Calculations on Co(0001) with adsorbed TaCl5 and no other surface species or termination layer (1.19 intact molecules per nm²) with r2SCAN+rVV10 yield a length of the shortest adsorbate-to-surface Ta-Co bond of 2.41 angstrom, a length of the shortest adsorbate-to-surface Cl-Co bond of 2.37 angstrom and a maximum change in Ta–Cl bond length upon adsorption of 0.307 angstrom.